At the ωB97X-D3(BJ) level, the gas-phase oxidative addition RuCl2(CO)2 + SiH2Cl2 → RuH(SiHCl2)Cl2(CO)2 (remark: a species has a lower, rearranged form; a species has a lower isomer) shows a Hirshfeld charge on the Ru in the product of 0.31 e.